Computed values

an O vacancy near the interface of amorphous La2O3 on amorphous SiO2 (1.8 Å into the amorphous La2O3 from interface 1, at a site bonded to 4 La) was studied in HSE06 (remark: one site in one model; shallow levels aren't counted; the defect moves or rebonds away from this site; a lower structure may be missing), where its equilibrium trap charge state with E$_{F}$ at E$_{v}$ of a-La$_{2}$O$_{3}$ equals 2 e and its defect charge state with the Fermi level at the conduction band edge of amorphous La$_{2}$O$_{3}$ equals 0.00 e.